Calculated properties

Within MACE-MPA-0 (machine-learned potential), the (11-20) surface of K4ZnP2 (R-3m) (5.7 Å film) is found to have a surface energy of 0.23 J/m2.
RuIr3O8 (Cmmm) was studied in SCAN, where its density of states within about 0.4 eV of the Fermi level equals 0.449 states/eV per atom.